Relaxed structures from a DFT study of the reaction Si-N + H2S → Si-SH + H-N of one molecule with one Si-N bond in amorphous SiOCN with 11% H (modelled as Si40O40N18C10H14)

They can include metastable forms, forms that only their symmetry keeps from distorting, and reference structures, such as a clean host or a free molecule. Many lattices were held, and may come from another functional. Learned potentials proposed many of the starting structures, and made any amorphous part.

A cell of the film with the gas or its products, at a minimum along the reaction's path (10 C, 16 H, 18 N, 40 O, 1 S and 40 Si atoms), relaxed in r2SCAN+rVV10:
125
Lattice="11.6475 0.0188 0.1176 0.0186 11.5256 -0.0268 0.1177 -0.0266 11.4698" pbc="T T T"
O 2.475 11.311 0.021
O 0.191 4.02 0.428
Si 7.45 5.052 0.408
N 4.149 5.802 0.409
H 6.32 3.053 0.499
O 11.642 6.876 0.648
Si 5.294 7.111 0.579
O 7.515 9.329 0.607
C 9.322 5.094 0.739
Si 8.109 7.831 0.681
O 0.135 0.828 0.855
Si 8.112 10.843 0.861
Si 10.337 3.535 0.975
N 6.907 6.604 0.97
H 3.77 8.932 0.951
N 6.642 3.72 1.21
Si 11.266 10.85 1.242
C 4.474 8.415 1.61
N 9.65 10.579 1.738
O 1.852 5.311 1.807
Si 3.467 5.178 1.876
H 5.193 9.178 1.919
O 7.164 0.107 1.964
Si 0.751 6.531 1.976
N 9.094 7.708 2.06
O 4.079 3.722 2.245
O 0.76 10.386 2.155
Si 9.407 6.04 2.355
Si 5.662 3.417 2.622
N 1.706 7.843 2.73
C 10.498 3.057 2.834
Si 9.494 9.207 2.797
H 11.205 2.219 2.897
Si 3.463 7.748 2.999
O 5.715 1.868 3.11
O 3.879 6.166 3.088
H 9.533 2.674 3.201
C 11 6.053 3.204
O 8.373 5.254 3.339
Si 0.871 9.264 3.289
Si 6.431 0.418 3.39
O 8.08 9.492 3.597
O 5.338 10.742 3.617
N 10.9 8.896 3.742
O 6.054 4.386 3.877
Si 11.049 4.429 4.066
O 6.663 7.025 4.231
H 1.769 4.135 4.303
Si 7.154 5.464 4.376
Si 10.672 7.356 4.484
N 3.854 8.429 4.513
O 1.563 10.013 4.546
H 8.534 0.343 4.677
Si 7.606 8.323 4.654
N 0.905 4.342 4.798
Si 4.908 9.777 4.866
C 7.492 0.565 4.95
N 9.078 7.551 5.094
H 7.476 1.617 5.277
O 10.113 4.703 5.415
O 0.094 6.998 5.547
O 2.527 6.202 5.833
C 6.549 9.284 5.833
O 7.622 5.112 5.923
Si 1.002 5.66 5.905
Si 3.306 7.608 5.98
Si 2.233 10.242 5.984
N 3.917 10.66 5.967
H 9.204 7.762 6.118
Si 7.109 11.052 6.444
Si 9.119 5.21 6.6
O 4.697 7.227 6.681
O 1.399 11.428 6.768
N 2.339 8.732 6.882
Si 5.931 8.154 7.181
O 5.826 0.225 7.309
O 0.515 5.216 7.389
H 3.7 2.006 7.457
H 10.678 7.195 7.625
Si 4.582 10.745 7.567
O 8.257 11.045 7.599
S 9.354 7.098 7.837
H 2.354 3.059 7.929
N 9.602 4.191 7.913
O 6.747 6.995 8.025
Si 1.856 0.584 8.241
C 2.903 2.15 8.201
N 5.339 9.321 8.261
Si 11.115 4.674 8.618
Si 2.354 9.132 8.553
H 8.897 4.155 8.656
C 3.144 10.855 8.732
O 9.64 1.368 8.881
O 0.803 9.192 8.988
Si 8.928 11.422 9.029
O 4.651 5.72 9.084
O 10.049 10.255 9.197
N 0.134 3.306 9.3
Si 6.172 6.294 9.381
C 0.527 0.53 9.595
O 3.248 8.222 9.58
Si 10.855 1.923 9.808
H 6.873 4.147 9.771
O 11.048 5.794 9.816
Si 4.811 8.765 9.775
Si 11.536 10.339 9.806
Si 3.6 2.312 9.937
O 2.261 4.914 10.184
N 7.112 5.062 10.159
O 4.514 3.571 10.316
O 4.558 1.065 10.367
Si 3.883 5.076 10.36
N 5.797 7.593 10.437
Si 3.801 11.169 10.413
H 6.932 11.233 10.491
Si 1.223 3.723 10.6
C 7.941 0.082 10.662
H 7.838 1.165 10.807
O 4.846 10.025 10.815
O 9.3 7.484 10.938
N 2.21 2.371 10.988
Si 1.421 0.873 11.191
Si 10.454 6.325 11.218
O 10.112 2.353 11.271
O 11.527 9.94 11.37

A cell of the film after the reaction (10 C, 16 H, 18 N, 40 O, 1 S and 40 Si atoms), relaxed in r2SCAN+rVV10:
125
Lattice="11.6475 0.0188 0.1176 0.0186 11.5256 -0.0268 0.1177 -0.0266 11.4698" pbc="T T T"
O 2.444 11.331 0.013
H 6.207 3.154 0.402
O 0.168 4.036 0.397
Si 7.439 5.074 0.38
N 4.115 5.817 0.389
Si 5.262 7.125 0.57
O 7.504 9.333 0.588
C 9.304 5.096 0.746
O 11.62 6.899 0.68
Si 8.086 7.832 0.67
O 0.114 0.823 0.855
H 3.729 8.938 0.947
Si 8.096 10.846 0.853
Si 10.325 3.539 0.958
N 6.874 6.615 0.964
N 6.593 3.745 1.149
Si 11.24 10.846 1.233
C 4.437 8.425 1.604
N 9.627 10.578 1.743
O 1.819 5.312 1.812
Si 3.436 5.184 1.854
H 5.152 9.193 1.911
O 7.141 0.097 1.956
Si 0.724 6.531 2
N 9.07 7.705 2.053
O 0.727 10.357 2.141
O 4.045 3.723 2.205
Si 9.379 6.036 2.356
Si 5.631 3.422 2.569
H 11.229 2.213 2.843
C 10.512 3.043 2.8
N 1.679 7.836 2.754
Si 9.47 9.202 2.797
Si 3.439 7.748 2.999
O 5.689 1.875 3.066
O 3.86 6.167 3.07
H 9.556 2.646 3.177
C 10.964 6.046 3.222
O 8.335 5.26 3.329
Si 0.838 9.257 3.295
Si 6.396 0.428 3.369
O 8.059 9.479 3.603
O 5.306 10.753 3.606
O 6.015 4.386 3.833
N 10.867 8.883 3.759
Si 11.041 4.4 4.044
O 6.638 7.022 4.243
H 1.756 4.135 4.306
Si 7.109 5.453 4.357
Si 10.636 7.343 4.508
N 3.834 8.434 4.509
O 1.53 10.022 4.54
H 8.496 0.365 4.661
Si 7.57 8.325 4.668
N 0.887 4.341 4.792
C 7.453 0.584 4.934
Si 4.875 9.791 4.858
N 9.04 7.559 5.152
H 7.428 1.638 5.251
O 10.038 4.566 5.351
O 11.675 6.971 5.701
O 2.502 6.217 5.811
C 6.514 9.304 5.828
O 7.577 5.061 5.894
Si 0.989 5.644 5.923
Si 3.283 7.617 5.978
Si 2.2 10.252 5.978
N 3.883 10.674 5.958
H 9.179 7.814 6.143
Si 7.069 11.074 6.43
Si 9.082 5.077 6.558
O 4.674 7.239 6.687
O 1.361 11.436 6.76
N 2.312 8.741 6.874
Si 5.903 8.179 7.181
O 5.788 0.243 7.296
H 3.655 2.025 7.428
O 0.569 5.159 7.407
Si 4.544 10.762 7.56
O 8.223 11.08 7.583
S 9.703 6.839 7.736
H 2.307 3.072 7.913
H 9.437 3.109 7.879
N 9.52 4.127 7.926
O 6.761 7.051 8.02
Si 1.821 0.6 8.23
C 2.865 2.166 8.18
N 5.304 9.343 8.258
Si 2.321 9.144 8.544
Si 11.043 4.739 8.589
H 8.863 6.552 8.737
C 3.108 10.87 8.723
O 9.619 1.394 8.856
O 0.772 9.209 8.978
Si 8.897 11.442 9.016
O 4.654 5.74 9.074
O 10.017 10.275 9.168
N 11.719 3.347 9.38
Si 6.169 6.326 9.366
H 7.636 4.491 9.498
C 0.492 0.542 9.588
O 3.215 8.235 9.573
Si 10.835 1.941 9.809
Si 4.776 8.782 9.771
Si 11.501 10.353 9.791
Si 3.567 2.331 9.915
O 11.068 5.774 9.874
O 2.237 4.932 10.148
N 7.212 5.182 10.122
O 4.523 1.083 10.35
O 4.48 3.587 10.301
Si 3.859 5.091 10.334
N 5.765 7.613 10.432
Si 3.768 11.188 10.403
Si 1.179 3.749 10.546
H 6.916 11.253 10.488
C 7.926 0.101 10.658
H 7.821 1.182 10.811
O 4.809 10.043 10.81
O 9.291 7.483 10.928
N 2.165 2.392 10.953
Si 1.39 0.892 11.181
Si 10.449 6.327 11.248
O 10.09 2.345 11.27
O 11.476 9.947 11.352

A cell of the film with the gas or its products, at a minimum along the reaction's path (10 C, 16 H, 18 N, 40 O, 1 S and 40 Si atoms), relaxed in r2SCAN+rVV10:
125
Lattice="11.8071 -0.0246 -0.1788 -0.0242 11.4162 0.0065 -0.1796 0.0069 11.4107" pbc="T T T"
Si 7.714 4.798 0.237
Si 9.012 7.591 0.193
C 3.328 6.604 0.255
Si 10.783 3.961 0.369
N 1.55 9.383 0.539
H 3.853 10.62 0.469
C 4.289 9.627 0.553
O 4.031 1.32 0.662
Si 1.282 2.361 1
N 6.116 5.124 0.951
Si 2.961 8.442 1.032
Si 2.648 5.132 1.223
H 5.144 9.651 1.242
C 9.193 4.358 1.277
N 10.852 10.051 1.315
Si 0.694 10.701 1.268
O 11.758 3.106 1.404
H 9.048 3.417 1.824
N 9.167 7.744 1.887
H 9.302 5.156 2.025
Si 3.874 1.695 2.225
O 2.316 2.241 2.294
Si 5.413 4.276 2.313
O 3.873 4.776 2.268
H 0.344 5.387 2.326
H 7.149 10.861 2.269
H 8.318 7.947 2.415
Si 10.481 8.75 2.392
O 5.164 2.645 2.46
C 1.39 5.541 2.584
O 2.712 8.113 2.604
O 0.029 7.927 2.74
O 1.279 11.125 2.736
Si 1.438 7.286 3.198
O 3.808 0.472 3.29
H 1.63 4.819 3.376
H 8.405 1.811 3.514
S 7.01 10.373 3.516
H 5.746 10.827 3.626
N 6.382 4.471 3.685
O 9.977 9.256 3.85
H 9.296 3.279 3.941
H 6.693 5.419 3.894
Si 2.343 0.083 3.973
C 8.617 2.511 4.336
H 1.673 2.342 4.475
O 10.36 0.3 4.78
O 1.526 7.606 4.8
O 2.567 10.11 4.794
Si 7.062 3.395 4.868
C 1.691 1.434 5.092
Si 10.449 10.134 5.108
H 0.632 1.182 5.229
Si 1.596 9.055 5.541
Si 9.547 1.494 5.564
O 6.026 2.347 5.581
H 8.816 7.611 5.578
O 0.147 9.753 5.648
O 7.521 4.453 5.98
H 0.73 6.369 6.066
N 8.08 7.137 6.093
O 10.683 2.277 6.45
O 9.481 9.788 6.361
O 9.964 5.101 6.52
O 8.496 0.76 6.575
Si 8.415 5.552 6.696
Si 2.332 1.974 6.777
N 0.756 5.72 6.844
N 6.806 9.808 6.842
O 3.895 1.603 6.911
O 2.374 3.598 6.952
O 5.58 7.39 7.032
O 2.089 8.729 7.021
Si 5.448 2 7.061
Si 7.037 8.101 7.06
Si 8.312 10.656 7.098
O 3.575 5.929 7.154
Si 2.211 5.119 7.479
Si 11.209 5.204 7.555
O 4.055 10.332 7.665
O 6.062 0.686 7.788
Si 11.507 2.169 7.853
N 1.215 1.362 8.004
O 5.811 3.243 8.031
Si 5.633 10.548 7.955
O 7.988 5.415 8.25
Si 4.596 6.732 8.151
Si 2.873 9.378 8.267
N -0.037 3.793 8.623
O 10.676 6.275 8.682
N 7.573 7.95 8.712
O 8.474 10.543 8.713
O 10.664 1.204 8.854
N 2.098 5.338 9.205
C 3.691 8.023 9.192
Si 7.31 6.403 9.344
N 1.762 10.247 9.29
Si 1.632 0.54 9.523
Si 5.842 3.936 9.486
C 5.521 5.753 9.47
Si 7.62 9.429 9.566
N 5.955 9.95 9.561
O 3.085 1.255 9.727
Si 0.994 4.29 10.018
Si 2.434 6.859 9.975
N 0.879 7.609 10.002
Si 11.307 6.6 10.142
O 11.049 9.828 10.086
Si 0.77 9.273 10.341
O 4.729 3.189 10.387
O 7.218 3.774 10.396
Si 4.865 8.926 10.441
Si 10.636 1.287 10.476
O 10.165 2.808 10.737
Si 3.466 2.354 10.85
N 8 6.296 10.908
O 9.477 0.306 11.021
N 8.471 9.189 11.018
N -0.172 5.111 11.071
O 10.394 7.415 11.174
Si 9.87 10.166 11.207
Si 5.037 6.242 11.273
O 5.721 7.753 11.252
C 0.56 0.832 11.357
C 2.071 3.516 11.356

A cell of the film with the gas or its products, at a minimum along the reaction's path (10 C, 16 H, 18 N, 40 O, 1 S and 40 Si atoms), relaxed in r2SCAN+rVV10:
125
Lattice="11.8071 -0.0246 -0.1788 -0.0242 11.4162 0.0065 -0.1796 0.0069 11.4107" pbc="T T T"
Si 5.149 6.052 -0.063
Si 10.105 10.046 -0.04
C 0.739 0.749 0.068
C 2.249 3.441 0.06
O 10.63 7.286 0.052
O 5.857 7.52 0.112
Si 7.696 4.659 0.254
C 3.278 6.502 0.37
Si 9.045 7.456 0.4
Si 10.789 3.876 0.505
N 1.58 9.303 0.663
H 3.889 10.492 0.72
O 4.16 1.352 0.751
C 4.294 9.486 0.823
N 6.073 4.919 0.916
Si 1.293 2.284 1.111
Si 2.939 8.324 1.201
C 9.149 4.223 1.351
Si 2.622 5.048 1.364
Si 0.726 10.619 1.4
O 11.77 3.021 1.538
H 5.128 9.479 1.535
N 10.902 9.95 1.479
H 9.001 3.267 1.875
H 9.193 5.008 2.118
N 9.176 7.64 2.104
Si 3.934 1.663 2.326
O 2.358 2.17 2.378
Si 5.439 4.226 2.356
O 3.895 4.726 2.366
O 5.201 2.622 2.631
H 0.353 5.241 2.576
H 8.325 7.875 2.612
Si 10.499 8.672 2.575
C 1.403 5.433 2.789
O 2.694 7.989 2.763
O 1.323 11.076 2.85
O 0.023 7.821 2.968
O 3.858 0.439 3.381
Si 1.439 7.185 3.407
N 6.578 4.574 3.545
H 7.019 5.488 3.541
H 1.705 4.713 3.561
H 8.048 1.574 3.899
H 9.114 2.958 3.97
O 10.002 9.256 4.012
Si 2.404 0.05 4.069
H 1.669 2.289 4.554
C 8.404 2.369 4.574
Si 6.994 3.59 4.881
O 2.66 10.076 4.869
O 10.329 0.294 4.965
O 1.581 7.577 4.993
C 1.69 1.39 5.186
H 0.63 1.113 5.274
Si 10.531 10.127 5.257
O 5.579 2.974 5.405
Si 1.703 9.055 5.674
Si 9.489 1.458 5.783
H 8.818 7.792 5.848
O 0.252 9.778 5.75
O 7.556 4.624 5.956
H 0.58 6.398 6.229
N 8.079 7.27 6.306
O 9.633 9.723 6.546
O 5.869 0.766 6.574
O 10.623 2.316 6.596
O 9.953 5.185 6.673
Si 5.257 2.252 6.809
Si 8.407 5.657 6.801
O 8.617 0.667 6.911
Si 2.192 2.044 6.882
O 2.098 3.683 6.901
N 0.683 5.911 7.111
O 5.512 7.432 7.106
O 2.297 8.829 7.136
N 6.908 9.867 7.068
O 3.754 1.852 7.187
O 3.532 5.917 7.268
Si 6.953 8.155 7.257
Si 8.49 10.536 7.362
Si 2.129 5.162 7.578
Si 5.751 11.02 7.713
Si 11.15 5.255 7.761
O 5.848 3.286 7.931
Si 11.435 2.185 8.01
O 4.248 10.434 7.954
N 1.155 1.397 8.152
Si 4.575 6.726 8.247
O 7.939 5.432 8.332
Si 3.029 9.443 8.439
H 7.313 1.622 8.585
N -0.105 3.805 8.775
O 10.578 6.259 8.93
N 7.37 7.926 8.921
O 8.675 10.275 8.944
O 10.619 1.166 8.99
S 6.536 0.835 9.338
N 2.09 5.279 9.315
Si 5.812 3.888 9.439
C 3.731 8.004 9.366
N 1.792 10.222 9.406
C 5.485 5.697 9.53
Si 7.257 6.349 9.486
Si 1.6 0.508 9.647
Si 7.661 9.325 9.82
O 3.054 1.182 9.872
Si 0.99 4.241 10.146
Si 2.425 6.803 10.091
N 0.875 7.549 10.123
O 11.094 9.749 10.236
N 6.069 9.838 10.203
O 4.634 3.194 10.288
Si 11.316 6.546 10.347
O 7.2 3.703 10.353
Si 0.819 9.216 10.453
Si 10.631 1.195 10.618
Si 4.882 8.743 10.744
H 6.028 10.655 10.812
Si 3.478 2.323 10.927
O 10.167 2.719 10.88
N 8.014 6.202 11.026
O 9.502 0.191 11.184
N -0.153 5.039 11.235
N 8.566 9.04 11.216

A cell of the film after the reaction (10 C, 16 H, 18 N, 40 O, 1 S and 40 Si atoms), relaxed in r2SCAN+rVV10:
125
Lattice="11.8071 -0.0246 -0.1788 -0.0242 11.4162 0.0065 -0.1796 0.0069 11.4107" pbc="T T T"
Si 5.149 6.055 -0.06
Si 10.104 10.048 -0.04
C 0.738 0.751 0.068
C 2.248 3.444 0.063
O 10.629 7.289 0.05
O 5.858 7.523 0.115
Si 7.696 4.66 0.254
C 3.278 6.504 0.372
Si 9.044 7.457 0.399
Si 10.788 3.878 0.504
N 1.579 9.305 0.664
H 3.887 10.494 0.715
O 4.149 1.345 0.75
C 4.294 9.49 0.822
N 6.075 4.921 0.918
Si 1.291 2.287 1.111
Si 2.94 8.327 1.201
C 9.149 4.226 1.351
Si 2.624 5.05 1.367
Si 0.725 10.621 1.4
O 11.768 3.024 1.538
H 5.127 9.486 1.534
N 10.9 9.951 1.478
H 9.002 3.274 1.879
H 9.196 5.016 2.114
N 9.178 7.639 2.103
Si 3.927 1.66 2.325
O 2.353 2.171 2.379
Si 5.44 4.223 2.354
O 3.898 4.73 2.369
O 5.193 2.619 2.626
H 0.354 5.247 2.574
H 8.328 7.874 2.613
Si 10.502 8.672 2.574
C 1.405 5.436 2.79
O 2.698 7.992 2.764
O 1.319 11.075 2.851
O 0.028 7.826 2.968
O 3.852 0.439 3.382
Si 1.443 7.187 3.408
N 6.589 4.56 3.537
H 7.064 5.456 3.499
H 1.702 4.714 3.562
H 8.053 1.565 3.898
H 9.121 2.948 3.966
O 10.004 9.254 4.012
Si 2.399 0.051 4.071
H 1.665 2.291 4.55
C 8.41 2.36 4.572
Si 7.002 3.582 4.878
O 2.656 10.079 4.874
O 10.336 0.288 4.97
O 1.586 7.575 4.995
C 1.682 1.393 5.184
H 0.622 1.118 5.27
Si 10.532 10.12 5.26
O 5.585 2.967 5.401
Si 1.704 9.053 5.678
Si 9.494 1.453 5.784
H 8.801 7.785 5.829
O 0.25 9.768 5.759
O 7.562 4.613 5.956
H 0.581 6.397 6.229
N 8.07 7.266 6.304
O 9.628 9.716 6.544
O 5.877 0.768 6.585
O 10.623 2.317 6.596
O 9.953 5.189 6.671
Si 5.256 2.251 6.807
Si 8.405 5.654 6.8
O 8.621 0.663 6.912
Si 2.189 2.043 6.879
O 2.101 3.683 6.905
N 0.683 5.91 7.11
O 5.504 7.442 7.112
O 2.303 8.829 7.138
N 6.907 9.868 7.072
O 3.752 1.842 7.17
O 3.531 5.919 7.27
Si 6.951 8.156 7.258
Si 8.49 10.533 7.363
Si 2.129 5.162 7.58
Si 5.754 11.021 7.723
Si 11.149 5.257 7.761
O 5.833 3.287 7.934
Si 11.434 2.186 8.01
O 4.248 10.439 7.962
N 1.153 1.397 8.149
O 7.936 5.429 8.331
Si 4.572 6.729 8.251
Si 3.03 9.445 8.443
H 7.313 1.63 8.592
N -0.105 3.806 8.775
O 10.577 6.26 8.93
N 7.372 7.925 8.92
O 8.677 10.273 8.944
O 10.618 1.168 8.99
S 6.542 0.839 9.346
N 2.09 5.281 9.316
Si 5.808 3.889 9.442
C 3.729 8.005 9.37
N 1.793 10.224 9.408
C 5.483 5.698 9.532
Si 7.257 6.347 9.485
Si 1.6 0.511 9.645
Si 7.661 9.323 9.819
O 3.052 1.189 9.866
Si 0.99 4.243 10.147
Si 2.424 6.804 10.093
N 0.875 7.551 10.124
N 6.069 9.838 10.198
O 11.094 9.751 10.236
O 4.636 3.195 10.301
Si 11.315 6.547 10.346
O 7.199 3.705 10.352
Si 0.819 9.218 10.454
Si 10.63 1.197 10.618
Si 4.882 8.744 10.745
H 6.029 10.655 10.807
Si 3.475 2.323 10.928
O 10.165 2.721 10.88
N 8.014 6.203 11.026
O 9.501 0.193 11.184
N -0.154 5.041 11.235
N 8.564 9.042 11.218
